Relaxed structures from a DFT study of Re on Al's site in GaAl7N8 (Cm)

They can include metastable forms and reference structures, such as a clean host or a free molecule. Learned potentials proposed many of the starting structures, and made any amorphous part.

A periodic cell (Al27Ga4N32Re, charge +3, atomic moments summing to 0.9 μB), relaxed in r2SCAN with forces of up to 0.27 eV/Å left:
64
Lattice="-5.0094 -6.2314 -5.3961 5.0094 -6.2314 5.3961 -5.0098 -6.2314 5.3975" pbc="T T T"
Al -5.039 -7.86 -2.729
Al -2.514 -9.428 -1.766
N -4.382 -9.348 -1.835
N -4.363 -6.23 -1.792
Re -2.457 -6.23 -1.779
N -6.911 -12.461 0.003
N -6.965 -9.341 0.002
Ga -5.019 -9.35 0.002
N -1.902 -9.347 0
N -1.997 -6.229 0.017
N -1.902 -3.112 0
Al -7.547 -10.903 0.812
N -4.396 -10.933 0.918
Al -2.499 -10.917 0.898
N 0.607 -10.876 0.922
N -4.398 -7.761 0.926
N 0.601 -7.822 0.925
N 0.601 -4.639 0.925
N 0.606 -1.585 0.922
Al -2.532 -7.879 0.967
Al -2.532 -4.581 0.967
N -6.898 -14.003 2.682
Al -4.906 -14.042 2.691
N -1.904 -14.016 2.705
N -6.897 -10.92 2.683
Al -4.906 -10.881 2.691
N -1.904 -10.906 2.706
Al -0.03 -10.832 2.667
Al -5.007 -7.78 2.717
N -1.897 -7.792 2.71
Al -0.001 -7.776 2.711
N -1.897 -4.667 2.711
Al -0.001 -4.684 2.711
N -4.416 -15.58 3.601
Al -2.51 -15.578 3.602
N -4.42 -12.462 3.565
Al -2.49 -12.461 3.597
N -4.416 -9.343 3.601
Al -2.51 -9.345 3.602
N 0.627 -9.344 3.561
Al 2.495 -9.264 3.63
N -4.385 -6.23 3.564
Al -2.496 -6.23 3.59
N 0.594 -6.23 3.596
Al 2.493 -6.23 3.589
Al -5.007 -15.578 5.395
Ga -4.883 -12.462 5.427
N -1.913 -12.461 5.399
N -1.956 -9.351 5.398
Al -5.007 -9.345 5.395
Ga -0.011 -9.342 5.398
Al 0.011 -6.23 5.392
N 3.049 -6.23 5.387
Ga 4.989 -6.23 5.384
Al -0.038 -12.462 5.493
Al -2.538 -7.788 6.208
Al -2.502 -14.027 6.308
Al -2.502 -10.896 6.308
N 0.611 -10.931 6.322
N 0.613 -7.759 6.314
Al 2.51 -7.774 6.294
N -1.895 -14.017 8.09
N -1.895 -10.907 8.09
Al 0.003 -10.912 8.113

A periodic cell (Al27Ga4N32Re, charge +4), relaxed in r2SCAN with forces of up to 0.21 eV/Å left:
64
Lattice="-5.0094 -6.2314 -5.3961 5.0094 -6.2314 5.3961 -5.0098 -6.2314 5.3975" pbc="T T T"
Al -5.025 -7.789 -2.69
Al -2.483 -9.367 -1.813
N -4.391 -9.343 -1.845
N -4.417 -6.233 -1.798
Al -2.55 -6.332 -1.733
N -1.967 -12.459 0.003
N -6.933 -12.427 0.023
N -6.983 -9.382 0.026
N -1.909 -9.35 0.006
Ga -4.846 -9.32 -0.018
N -1.951 -6.228 0.008
Ga -0.004 -6.212 0.003
N -1.899 -3.116 0.013
Al 0.003 -3.139 0.007
Re -7.475 -10.905 0.909
N -4.421 -10.931 0.921
Al -2.492 -10.901 0.911
N 0.723 -10.877 0.925
N -4.397 -7.754 0.925
Al -2.492 -7.785 0.919
N 0.614 -7.825 0.925
Al -2.512 -4.669 0.897
N 0.618 -4.646 0.924
N 0.608 -1.585 0.926
N -6.908 -14.018 2.704
Al -5.008 -14.01 2.697
N -1.904 -14.021 2.71
N -6.924 -10.902 2.666
Al -4.874 -10.904 2.726
N -1.905 -10.9 2.698
Al -5.01 -7.795 2.697
N -1.899 -7.795 2.708
Al -0.008 -7.791 2.706
N -1.896 -4.668 2.705
Al 0.006 -4.674 2.691
Al -0.046 -10.903 2.825
Al -2.548 -15.575 3.481
Al -2.521 -6.233 3.485
N -4.418 -15.58 3.598
N -4.395 -12.466 3.564
Al -2.495 -12.471 3.603
N -4.427 -9.343 3.6
Al -2.516 -9.335 3.599
N 0.627 -9.346 3.56
N -4.387 -6.227 3.559
N 0.586 -6.233 3.594
Al 2.495 -6.206 3.579
Al 2.486 -9.244 3.668
Al -5.054 -15.479 5.339
Ga -5.077 -6.359 5.319
N -1.899 -12.465 5.391
Al 0.001 -12.452 5.415
Ga -0.008 -9.354 5.413
N -1.952 -9.344 5.386
Al 0.138 -6.249 5.385
Al -2.504 -10.907 6.296
N 0.613 -10.933 6.322
N 0.608 -7.761 6.319
Al 2.505 -7.799 6.317
Al -2.536 -13.911 6.354
Al -2.536 -7.888 6.353
N -1.898 -14.01 8.102
N -1.903 -10.907 8.089
Al -0.016 -10.904 8.085

A periodic cell (Al27Ga4N32Re, charge +2, atomic moments summing to 1.9 μB), relaxed in r2SCAN with forces of up to 0.22 eV/Å left:
64
Lattice="-5.0094 -6.2314 -5.3961 5.0094 -6.2314 5.3961 -5.0098 -6.2314 5.3975" pbc="T T T"
Al -5.014 -7.789 -2.694
Al -2.48 -9.357 -1.808
N -4.379 -9.344 -1.847
Al -2.54 -6.288 -1.75
N -4.423 -6.232 -1.796
N -1.972 -12.455 0.001
N -1.91 -9.354 0.006
N -6.953 -9.29 -0.03
Ga -4.935 -9.305 -0.025
N -1.953 -6.231 0.013
Ga -0.005 -6.223 0.004
N -1.899 -3.112 0.017
Al 0.005 -3.123 0.008
Ga -0.034 -0.046 -0.031
Re -7.415 -10.909 0.909
N -4.467 -10.933 0.922
Al -2.523 -10.9 0.907
N 0.633 -10.876 0.92
N -4.39 -7.75 0.927
Al -2.494 -7.792 0.912
N 0.608 -7.819 0.923
Al -2.505 -4.668 0.905
N 0.612 -4.643 0.924
N 0.606 -1.585 0.923
N -6.911 -14.011 2.702
Al -5.009 -14.013 2.701
N -1.897 -14.018 2.703
Al -4.935 -10.905 2.745
N -1.908 -10.9 2.692
Al -0.019 -10.903 2.748
Al -5.01 -7.792 2.701
N -1.896 -7.8 2.701
Al -0.002 -7.792 2.701
N -1.9 -4.669 2.71
Al 0.004 -4.672 2.697
N -6.892 -10.907 2.772
Al -2.541 -15.566 3.523
Al -2.515 -6.244 3.524
N -4.425 -15.577 3.595
N -4.381 -12.468 3.567
Al -2.485 -12.466 3.601
N -4.415 -9.339 3.604
Al -2.509 -9.343 3.597
N 0.62 -9.346 3.563
N -4.393 -6.231 3.558
N 0.597 -6.233 3.587
Al 2.5 -6.218 3.583
Al 2.494 -9.289 3.65
Al -5.024 -15.539 5.375
N -1.899 -12.456 5.397
Al 0.004 -12.452 5.41
N -1.953 -9.355 5.392
Ga -0.006 -9.353 5.406
N -1.887 -6.29 5.367
Al 0.081 -6.266 5.376
Al -2.529 -13.947 6.328
Al -2.508 -10.908 6.301
N 0.616 -10.933 6.322
Al -2.529 -7.857 6.328
N 0.618 -7.766 6.323
Al 2.511 -7.792 6.311
N -1.902 -14.019 8.1
N -1.9 -10.908 8.092
Al -0.008 -10.905 8.091

A periodic cell (Al27Ga4N32Re), relaxed in r2SCAN with forces of up to 0.22 eV/Å left:
64
Lattice="-5.0094 -6.2314 -5.3961 5.0094 -6.2314 5.3961 -5.0098 -6.2314 5.3975" pbc="T T T"
Al -5.016 -7.783 -2.702
N -4.363 -9.338 -1.865
Al -2.473 -9.342 -1.811
Al -2.55 -6.252 -1.758
N -4.437 -6.232 -1.794
N -6.937 -9.183 -0.096
N -1.96 -12.443 -0.009
N -1.901 -9.35 -0.004
Ga -4.995 -9.279 -0.044
N -1.959 -6.235 0.022
Ga -0.012 -6.22 -0.011
N -1.906 -3.095 0.025
Al -0.005 -3.104 -0.004
Re -7.139 -10.912 0.914
N -4.481 -10.92 0.912
Al -2.533 -10.893 0.898
N 0.665 -10.859 0.919
Al -2.493 -7.798 0.905
N 0.598 -7.802 0.919
N -4.381 -7.736 0.927
Al -2.503 -4.661 0.903
N 0.599 -4.632 0.915
N 0.595 -1.583 0.919
N -6.915 -13.996 2.695
Al -5.012 -13.994 2.69
N -1.896 -14.002 2.687
Al -4.997 -10.893 2.745
N -1.898 -10.893 2.683
Al 0.024 -10.893 2.687
Al -5.015 -7.787 2.697
N -1.897 -7.801 2.683
Al -0.006 -7.778 2.696
N -1.908 -4.663 2.709
Al -0.002 -4.662 2.699
N -6.874 -10.901 2.917
Al -2.547 -15.546 3.539
Al -2.525 -6.252 3.543
N -4.406 -6.223 3.542
N -4.437 -15.563 3.577
N -4.365 -12.459 3.559
Al -2.474 -12.452 3.595
N -4.401 -9.327 3.599
Al -2.501 -9.341 3.59
N 0.606 -9.327 3.566
Al 2.485 -9.309 3.644
N 0.61 -6.219 3.575
Al 2.508 -6.216 3.583
N -1.867 -6.403 5.292
Ga -4.989 -18.664 5.399
Al -4.979 -15.577 5.396
N -1.904 -12.435 5.402
Al -0.002 -12.447 5.405
N -1.961 -9.363 5.395
Ga -0.014 -9.34 5.403
Al 0.017 -6.261 5.364
Al -2.536 -13.96 6.305
Al -2.518 -10.901 6.301
N 0.617 -10.925 6.315
Al -2.54 -7.828 6.302
N 0.628 -7.754 6.316
Al 2.516 -7.768 6.301
N -1.908 -14.018 8.094
N -1.899 -10.899 8.085
Al -0.007 -10.896 8.087

A periodic cell (Al27Ga4N32Re, atomic moments summing to 1.7 μB), relaxed in r2SCAN with forces of up to 0.29 eV/Å left:
64
Lattice="-5.0094 -6.2314 -5.3961 5.0094 -6.2314 5.3961 -5.0098 -6.2314 5.3975" pbc="T T T"
Al -5.012 -7.781 -2.711
N -4.366 -9.339 -1.869
Al -2.475 -9.349 -1.824
N -4.438 -6.229 -1.793
Al -2.548 -6.283 -1.749
Ga -5.02 -9.299 -0.051
N -6.957 -9.246 -0.142
N -1.966 -12.437 -0.018
N -1.908 -9.356 -0.013
N -1.959 -6.253 0.028
Ga -0.009 -6.23 0
N -1.9 -3.079 0.034
Al 0.005 -3.093 0.006
N -4.5 -10.926 0.93
Al -2.535 -10.892 0.896
N 0.62 -10.854 0.925
N -4.396 -7.755 0.917
Al -2.503 -7.811 0.904
N 0.61 -7.813 0.914
Al -2.499 -4.663 0.886
N 0.606 -4.632 0.905
N 0.61 -1.567 0.912
Re -7.251 -10.903 1.111
N -6.907 -14.005 2.691
Al -5.01 -14 2.69
N -1.893 -14 2.674
N -1.915 -10.892 2.688
Al 0.002 -10.892 2.7
Al -5.011 -7.785 2.694
N -1.894 -7.799 2.675
Al -0.002 -7.782 2.688
N -1.898 -4.66 2.671
Al 0.001 -4.662 2.685
Al -4.933 -10.894 2.782
N -6.832 -10.905 3.014
Al -2.54 -15.563 3.516
N -4.402 -6.22 3.533
Al -2.511 -6.229 3.527
N -4.436 -15.568 3.569
N -4.357 -12.473 3.572
Al -2.468 -12.464 3.599
N -4.391 -9.316 3.611
Al -2.494 -9.326 3.597
N 0.61 -9.331 3.568
N 0.614 -6.219 3.565
Al 2.509 -6.215 3.57
Al 2.491 -9.282 3.66
N -1.869 -6.327 5.253
Ga -4.995 -18.668 5.386
Al -4.987 -15.57 5.386
Al -0.003 -12.452 5.405
N -1.901 -12.446 5.402
N -1.958 -9.343 5.398
Ga -0.015 -9.338 5.404
Al 0.01 -6.255 5.352
Al -2.518 -14.007 6.285
Al -2.512 -10.898 6.293
N 0.618 -10.926 6.306
Al -2.517 -7.765 6.285
Al 2.508 -7.758 6.297
N 0.618 -7.745 6.312
N -1.901 -14.017 8.086
N -1.896 -10.902 8.076
Al -0.005 -10.896 8.079

A periodic cell (Al27Ga4N32Re, charge -2), relaxed in r2SCAN with forces of up to 0.32 eV/Å left:
64
Lattice="-5.0094 -6.2314 -5.3961 5.0094 -6.2314 5.3961 -5.0098 -6.2314 5.3975" pbc="T T T"
Al -5.049 -7.812 -2.709
N -4.402 -9.366 -1.866
Al -2.512 -9.364 -1.81
Al -2.62 -6.3 -1.839
N -4.523 -6.299 -1.741
N -6.981 -9.308 -0.112
Al -5.048 -12.435 -0.014
Ga -5.07 -9.375 -0.017
N -1.916 -9.335 -0.025
N -2.01 -6.26 -0.02
Ga -0.045 -6.238 -0.036
N -1.947 -3.084 -0.011
Al -0.026 -3.107 -0.026
N 0.479 -10.874 0.822
N -4.324 -10.933 0.894
Al -2.421 -10.899 0.904
N -4.424 -7.787 0.921
Al -2.534 -7.811 0.888
N 0.573 -7.814 0.911
Al -2.533 -4.669 0.852
N 0.569 -4.644 0.891
N 0.574 -1.593 0.911
Re -7.385 -10.908 1.478
N -1.928 -4.669 2.637
N -6.908 -14.067 2.717
Al -5.019 -14.008 2.694
N -1.919 -14.033 2.668
Al -4.789 -10.904 2.715
N -1.869 -10.899 2.723
Al 0.175 -10.906 2.656
Al -5.018 -7.796 2.695
N -1.919 -7.785 2.663
Al -0.038 -7.771 2.688
Al -0.035 -4.672 2.671
N -6.608 -10.91 3.117
N -4.405 -6.232 3.514
N -4.439 -15.575 3.555
Al -2.541 -15.592 3.554
N -4.318 -12.497 3.567
Al -2.426 -12.48 3.617
N -4.353 -9.31 3.605
Al -2.457 -9.325 3.613
N 0.532 -9.284 3.62
Al 2.425 -9.275 3.572
Al -2.514 -6.219 3.56
N 0.578 -6.211 3.567
Al 2.475 -6.211 3.585
N -1.9 -6.282 5.275
Al -5.007 -15.575 5.366
N -1.944 -12.478 5.445
Al -0.056 -12.487 5.433
N -2.005 -9.327 5.44
Ga -0.071 -9.321 5.432
N 3.037 -6.237 5.37
Al -2.543 -14.114 6.322
Al -2.543 -10.907 6.301
N 0.58 -10.935 6.305
Al 2.48 -7.772 6.287
Al -2.544 -7.672 6.321
N 0.591 -7.728 6.318
N -1.899 -13.966 8.113
N -1.921 -10.907 8.089
Al -0.024 -10.905 8.085
Ga -0.003 -12.462 10.76

A periodic cell (Al27Ga4N32Re, charge -2, atomic moments summing to 1.7 μB), relaxed in r2SCAN with forces of up to 0.23 eV/Å left:
64
Lattice="-5.0094 -6.2314 -5.3961 5.0094 -6.2314 5.3961 -5.0098 -6.2314 5.3975" pbc="T T T"
Al -5.018 -7.773 -2.711
N -4.389 -9.336 -1.864
Al -2.502 -9.34 -1.816
Al -2.537 -6.27 -1.789
N -4.451 -6.24 -1.77
N -6.963 -9.283 -0.132
N -1.971 -12.45 -0.007
Ga -5.04 -9.364 -0.022
N -1.935 -9.322 -0.023
N -1.985 -6.255 0.022
Ga -0.025 -6.226 -0.008
N -1.934 -3.086 -0.022
Al -0.024 -3.102 -0.022
N 0.404 -10.851 0.829
N -4.357 -10.926 0.921
Al -2.445 -10.888 0.92
N -4.418 -7.774 0.919
Al -2.531 -7.8 0.907
N 0.574 -7.801 0.929
Al -2.516 -4.654 0.862
N 0.587 -4.63 0.906
N 0.596 -1.579 0.908
Re -7.585 -10.735 1.353
N -6.903 -14.029 2.708
Al -5.005 -13.991 2.702
N -1.89 -14.013 2.669
Al -4.851 -10.915 2.741
N -1.878 -10.893 2.735
Al 0.111 -10.836 2.688
Al -5 -7.779 2.706
N -1.919 -7.791 2.668
Al -0.035 -7.755 2.713
N -1.911 -4.661 2.654
Al -0.02 -4.654 2.682
N -6.661 -10.982 3.048
Al -2.527 -15.573 3.538
Al 2.441 -9.327 3.49
N -4.373 -6.218 3.531
N -4.43 -15.559 3.569
N -4.311 -12.491 3.589
Al -2.43 -12.477 3.631
N -4.362 -9.316 3.605
Al -2.464 -9.325 3.623
Al -2.48 -6.223 3.586
N 0.601 -6.189 3.573
Al 2.492 -6.197 3.599
N 0.521 -9.254 3.657
N -1.829 -6.378 5.273
Al -5.039 -15.534 5.365
N -1.92 -12.487 5.449
Al -0.03 -12.468 5.423
N -1.994 -9.362 5.446
Al -0.011 -6.221 5.386
Ga -0.056 -9.309 5.455
Al -2.526 -10.925 6.313
N 0.598 -10.929 6.319
Al 2.502 -7.777 6.282
Al -2.512 -7.73 6.294
N 0.623 -7.728 6.343
Al -2.534 -14.135 6.376
N -1.863 -13.933 8.148
N -1.903 -10.889 8.102
Al -0.005 -10.898 8.097
Ga -0.009 -12.464 10.752

A periodic cell (Al27Ga4N32Re, charge -4, atomic moments summing to 1.5 μB), relaxed in r2SCAN with forces of up to 0.25 eV/Å left:
64
Lattice="-5.0094 -6.2314 -5.3961 5.0094 -6.2314 5.3961 -5.0098 -6.2314 5.3975" pbc="T T T"
Al -5.043 -7.824 -2.684
Al -2.597 -6.142 -2.053
N -4.383 -9.38 -1.864
Al -2.501 -3.173 -1.898
Al -7.532 -9.396 -1.756
Al -2.506 -9.31 -1.842
N -4.514 -6.296 -1.719
N -6.864 -9.277 -0.05
Al -0.052 -9.262 -0.051
N -1.968 -9.228 -0.079
N -2.01 -6.205 -0.074
Ga -0.065 -6.225 -0.054
Al -4.865 -12.444 -0.011
Ga -4.97 -9.408 0.01
N -1.923 -3.139 -0.035
N -4.195 -10.939 0.906
Al -2.177 -10.883 0.907
N -0.125 -10.746 0.939
N -4.403 -7.778 0.928
N 0.59 -7.779 0.897
Al -2.532 -7.746 0.87
Al -2.529 -4.672 0.859
N 0.596 -4.676 0.894
N 0.532 -1.734 0.946
Re -8.05 -11.061 0.961
N -6.883 -14.017 2.685
Al -5.005 -13.994 2.671
N -1.916 -14.047 2.706
Al -4.86 -10.91 2.664
Al 0.043 -10.916 2.748
Al -5.015 -7.829 2.681
N -1.897 -7.771 2.668
Al -0.005 -7.791 2.691
N -1.898 -4.668 2.652
Al 0 -4.689 2.677
N -6.662 -10.873 2.803
N -1.922 -10.898 2.837
N -4.406 -6.269 3.448
N 0.658 -6.231 3.541
N -4.435 -15.559 3.558
N -4.337 -12.493 3.563
Al -2.46 -12.485 3.637
N -4.367 -9.328 3.605
Al -2.484 -9.308 3.632
N 0.596 -9.313 3.618
Al 2.543 -6.248 3.577
Al -2.5 -6.176 3.655
N -1.658 -6.339 5.279
N 3.099 -6.298 5.347
Al -0.03 -12.489 5.446
Al -5.037 -9.399 5.365
N -1.988 -9.291 5.449
Ga -0.046 -9.296 5.429
Ga -4.855 -6.263 5.395
N -1.924 -12.463 5.457
Al -2.519 -14.087 6.303
Al -2.522 -10.882 6.299
N 0.585 -10.924 6.315
N 0.682 -7.759 6.331
Al 2.56 -7.81 6.283
Al -2.584 -7.565 6.331
N -1.895 -14.031 8.082
N -1.898 -10.896 8.093
Al -0.004 -10.909 8.098

A periodic cell (Al27Ga4N32Re, charge -3, atomic moments summing to 0.7 μB), relaxed in r2SCAN with forces of up to 0.35 eV/Å left:
64
Lattice="-5.0094 -6.2314 -5.3961 5.0094 -6.2314 5.3961 -5.0098 -6.2314 5.3975" pbc="T T T"
Al -5.032 -7.825 -2.685
Al -2.575 -6.159 -1.992
N -4.374 -9.378 -1.865
Al -2.472 -3.15 -1.853
Al -7.524 -9.385 -1.763
Al -2.498 -9.314 -1.835
N -4.49 -6.299 -1.72
N -6.865 -9.272 -0.055
N -1.945 -9.242 -0.069
N -1.995 -6.211 -0.062
Al -4.912 -12.43 -0.003
Ga -4.976 -9.4 0.007
Al -5.031 -6.258 0.047
Ga -0.048 -6.228 -0.046
N -1.913 -3.127 -0.018
Re -8.102 -11.009 0.931
N -4.214 -10.937 0.91
Al -2.217 -10.88 0.91
N -0.069 -10.787 0.931
N -4.391 -7.774 0.93
Al -2.518 -7.754 0.876
N 0.61 -7.791 0.899
Al -2.517 -4.673 0.867
N 0.606 -4.671 0.9
N 0.565 -1.712 0.935
N -6.892 -14.011 2.685
Al -5.008 -13.994 2.665
N -1.909 -14.037 2.698
Al -4.91 -10.908 2.659
Al -5.01 -7.824 2.679
N -1.889 -7.777 2.676
Al 0.005 -7.794 2.689
N -1.896 -4.669 2.657
Al 0.002 -4.687 2.681
N -6.73 -10.874 2.776
N -1.924 -10.895 2.825
Al 0.012 -10.943 2.772
N -4.43 -15.555 3.542
N -4.39 -6.266 3.472
N -4.35 -12.483 3.554
Al -2.472 -12.482 3.63
N -4.382 -9.335 3.602
Al -2.494 -9.312 3.628
N 0.621 -9.333 3.595
Al -2.481 -6.189 3.633
N 0.639 -6.233 3.558
Al 2.525 -6.241 3.576
Al -5.036 -15.506 5.33
N -1.729 -6.292 5.314
N -1.918 -12.455 5.444
Al -5.026 -9.398 5.373
N -1.976 -9.298 5.439
Ga -0.032 -9.307 5.416
Ga -4.919 -6.312 5.367
N 3.089 -6.289 5.351
Al -2.495 -14.065 6.291
Al -2.51 -10.883 6.302
N 0.597 -10.927 6.31
N 0.664 -7.75 6.315
Al 2.54 -7.803 6.29
Al -2.552 -7.611 6.322
N -1.896 -14.024 8.085
N -1.891 -10.9 8.095
Al 0.005 -10.907 8.092

A periodic cell (Al27Ga4N32Re, charge -3, atomic moments summing to 2.4 μB), relaxed in r2SCAN with forces of up to 0.38 eV/Å left:
64
Lattice="-5.0094 -6.2314 -5.3961 5.0094 -6.2314 5.3961 -5.0098 -6.2314 5.3975" pbc="T T T"
Al -5.04 -7.82 -2.685
Al -2.557 -6.192 -1.975
N -4.376 -9.375 -1.861
Al -7.516 -9.375 -1.779
Al -2.498 -9.329 -1.838
N -4.481 -6.255 -1.757
Al -2.485 -3.132 -1.831
N -1.952 -9.262 -0.066
N -6.864 -9.239 -0.076
N -2 -6.226 -0.054
Ga -4.982 -9.392 0.002
Al -0.048 -9.273 -0.038
Ga -0.052 -6.235 -0.041
Al -0.034 -3.174 -0.025
N -1.927 -3.124 -0.011
Re -7.929 -11.151 0.868
N -4.24 -10.933 0.917
Al -2.238 -10.885 0.914
N -4.397 -7.764 0.918
Al -2.526 -7.768 0.871
N 0.615 -7.793 0.897
Al -2.523 -4.674 0.861
N 0.603 -4.681 0.893
N 0.015 -10.737 1.001
N 0.524 -1.748 0.952
N -1.894 -4.668 2.647
N -6.878 -14.036 2.694
Al -5.003 -14.012 2.674
N -1.917 -14.023 2.703
Al -4.944 -10.905 2.667
Al -5.016 -7.815 2.677
N -1.891 -7.794 2.658
Al 0.007 -7.792 2.683
Al 0.006 -4.686 2.676
N -6.772 -10.869 2.838
N -1.96 -10.893 2.825
Al -0.062 -10.893 2.797
N -4.393 -6.262 3.463
N 0.662 -6.232 3.541
N -4.421 -15.572 3.574
N -4.373 -12.484 3.553
Al -2.497 -12.481 3.633
N -4.402 -9.334 3.597
Al -2.519 -9.306 3.632
N 0.616 -9.326 3.597
Al -2.482 -6.21 3.59
Al 2.547 -6.237 3.577
N -1.668 -6.339 5.239
Al -0.019 -12.476 5.426
N -1.916 -12.444 5.435
N -1.99 -9.289 5.436
Ga -0.046 -9.294 5.423
Ga -4.858 -6.28 5.415
N 3.1 -6.272 5.358
Al 0.14 -6.209 5.376
Al -2.493 -14.053 6.287
Al -2.514 -10.876 6.297
N 0.592 -10.919 6.305
N 0.675 -7.754 6.324
Al 2.557 -7.793 6.292
Al -2.593 -7.577 6.334
N -1.897 -14.025 8.083
N -1.888 -10.9 8.087
Al 0.005 -10.909 8.091

A periodic cell (Al27Ga4N32Re, charge -1, atomic moments summing to 0.8 μB), relaxed in r2SCAN with forces of up to 0.26 eV/Å left:
64
Lattice="-5.0094 -6.2314 -5.3961 5.0094 -6.2314 5.3961 -5.0098 -6.2314 5.3975" pbc="T T T"
Al -5.018 -7.785 -2.707
N -4.368 -9.342 -1.863
Al -2.477 -9.348 -1.813
Al -2.55 -6.26 -1.754
N -4.442 -6.236 -1.79
N -6.957 -9.158 -0.165
Ga -9.979 -12.422 0.001
N -1.949 -12.434 -0.018
N -1.89 -9.359 -0.012
Ga -5.048 -9.31 -0.038
N -1.966 -6.259 0.036
Ga -0.02 -6.228 -0.011
N -1.907 -3.071 0.042
Al -0.006 -3.096 -0.004
N -4.456 -10.926 0.93
Al -2.527 -10.893 0.901
N 0.667 -10.856 0.933
N -4.394 -7.752 0.919
Al -2.504 -7.819 0.899
N 0.602 -7.803 0.92
Al -2.502 -4.662 0.883
N 0.595 -4.633 0.908
N 0.601 -1.58 0.918
Re -7.096 -10.914 1.038
N -6.916 -14.008 2.696
Al -5.016 -13.989 2.687
N -1.897 -13.991 2.666
N -1.894 -10.892 2.691
Al 0.031 -10.892 2.688
Al -5.017 -7.793 2.692
N -1.899 -7.81 2.665
Al -0.011 -7.776 2.693
N -1.904 -4.661 2.675
Al -0.005 -4.662 2.693
Al -5.003 -10.895 2.764
N -6.845 -10.9 3.076
Al -2.541 -15.553 3.52
N -4.408 -6.222 3.528
Al -2.518 -6.241 3.527
N -4.439 -15.564 3.562
N -4.355 -12.467 3.567
Al -2.469 -12.456 3.598
N -4.391 -9.32 3.605
Al -2.497 -9.335 3.594
N 0.602 -9.322 3.57
N 0.61 -6.215 3.573
Al 2.506 -6.213 3.58
Al 2.485 -9.3 3.656
N -1.874 -6.428 5.222
Al -4.957 -15.585 5.395
Al -0.005 -12.455 5.405
N -1.904 -12.432 5.405
N -1.963 -9.362 5.399
Ga -0.02 -9.331 5.403
Al -0.026 -6.24 5.363
Al -2.526 -13.99 6.29
Al -2.522 -10.9 6.297
N 0.615 -10.924 6.306
Al -2.527 -7.79 6.289
N 0.618 -7.741 6.311
Al 2.507 -7.747 6.295
N -1.909 -14.011 8.092
N -1.9 -10.901 8.079
Al -0.008 -10.896 8.08

A periodic cell (Al27Ga4N32Re, charge -1, atomic moments summing to 2.4 μB), relaxed in r2SCAN with forces of up to 0.32 eV/Å left:
64
Lattice="-5.0094 -6.2314 -5.3961 5.0094 -6.2314 5.3961 -5.0098 -6.2314 5.3975" pbc="T T T"
Al -5.013 -7.78 -2.719
N -4.367 -9.338 -1.871
Al -2.479 -9.352 -1.821
Al -2.536 -6.295 -1.76
N -4.438 -6.233 -1.794
N -6.939 -9.176 -0.212
N -1.966 -12.432 -0.017
Ga -5.021 -9.306 -0.043
N -1.921 -9.348 -0.012
N -1.964 -6.268 0.037
Ga -0.014 -6.229 -0.005
N -1.907 -3.085 0.002
Al -0.004 -3.095 -0.004
N -4.466 -10.918 0.934
Al -2.523 -10.89 0.908
N 0.536 -10.835 0.912
N -4.396 -7.754 0.921
Al -2.507 -7.811 0.916
N 0.604 -7.804 0.918
Al -2.498 -4.667 0.868
N 0.604 -4.631 0.905
N 0.609 -1.571 0.908
Re -7.357 -10.746 1.104
N -1.89 -13.994 2.644
N -6.902 -14.03 2.699
Al -5.008 -14.001 2.688
N -1.914 -10.895 2.705
Al 0.004 -10.883 2.7
Al -5.003 -7.781 2.701
N -1.892 -7.806 2.681
Al -0.001 -7.782 2.697
N -1.897 -4.666 2.66
Al -0.002 -4.662 2.684
Al -4.949 -10.907 2.775
N -6.789 -10.98 3.053
Al -2.536 -15.558 3.484
N -4.381 -6.218 3.539
N -4.433 -15.567 3.566
N -4.341 -12.484 3.574
Al -2.459 -12.475 3.609
N -4.387 -9.32 3.608
Al -2.492 -9.329 3.611
N 0.61 -9.33 3.575
Al 2.514 -9.333 3.564
Al -2.487 -6.231 3.569
N 0.609 -6.212 3.573
Al 2.504 -6.209 3.582
N -1.846 -6.378 5.277
Ga -4.995 -18.664 5.384
Al -5.008 -15.552 5.382
N -1.902 -12.455 5.417
Al -0.006 -12.456 5.406
N -1.96 -9.357 5.412
Ga -0.014 -9.334 5.404
Al -0.01 -6.241 5.372
Al -2.513 -14.046 6.314
Al -2.511 -10.908 6.296
N 0.618 -10.928 6.309
Al -2.509 -7.758 6.291
Al 2.51 -7.763 6.27
N 0.625 -7.745 6.315
N -1.88 -13.978 8.111
N -1.894 -10.902 8.083
Al 0.001 -10.902 8.084

A periodic cell (Al27Ga4N32Re, charge -1, atomic moments summing to 4.1 μB), relaxed in r2SCAN with forces of up to 0.26 eV/Å left:
64
Lattice="-5.0094 -6.2314 -5.3961 5.0094 -6.2314 5.3961 -5.0098 -6.2314 5.3975" pbc="T T T"
Al -5.006 -7.776 -2.702
N -4.37 -9.337 -1.867
Al -2.488 -9.333 -1.821
N -4.429 -6.22 -1.788
Al -2.512 -6.219 -1.819
Al -2.481 -3.102 -1.799
N -6.878 -9.201 -0.087
Ga -4.974 -9.335 -0.012
N -1.943 -9.309 -0.025
Al -0.046 -9.296 -0.027
N -1.96 -6.229 0.003
N -1.896 -3.094 0.016
Re -7.668 -10.968 0.927
N -4.357 -10.926 0.916
Al -2.452 -10.887 0.905
N 0.267 -10.843 0.913
Al -2.509 -7.776 0.9
N 0.613 -7.805 0.909
N -4.387 -7.74 0.927
Al -2.495 -4.659 0.89
N 0.616 -4.633 0.91
N 0.609 -1.583 0.912
N -6.891 -14.013 2.702
Al -4.997 -14.003 2.694
N -1.887 -14.005 2.687
Al -4.94 -10.896 2.714
N -1.934 -10.889 2.737
Al -0.042 -10.888 2.735
Al -5 -7.784 2.696
N -1.888 -7.794 2.675
Al 0.005 -7.784 2.691
N -1.888 -4.66 2.681
Al 0.008 -4.661 2.688
N -6.777 -10.891 2.905
N -4.379 -6.228 3.547
N -4.417 -15.563 3.589
Al -2.507 -15.572 3.584
N -4.357 -12.472 3.565
Al -2.477 -12.466 3.613
N -4.389 -9.316 3.604
Al -2.502 -9.32 3.609
N 0.623 -9.335 3.57
Al -2.475 -6.222 3.582
N 0.622 -6.219 3.558
Al 2.508 -6.22 3.572
N -1.759 -6.402 5.278
Al 0.005 -12.454 5.409
Ga -5.021 -12.448 5.384
N -1.896 -12.439 5.414
Al -5.004 -9.34 5.391
N -1.954 -9.348 5.411
Ga -0.008 -9.332 5.406
Al 0.079 -6.236 5.379
N 3.021 -6.238 5.373
Ga 4.974 -6.249 5.368
Al -2.499 -14.011 6.303
Al -2.501 -10.898 6.302
N 0.621 -10.925 6.321
Al -2.499 -7.76 6.305
N 0.64 -7.764 6.327
Al 2.516 -7.785 6.303
N -1.887 -14.004 8.097
N -1.884 -10.896 8.094
Al 0.013 -10.896 8.099
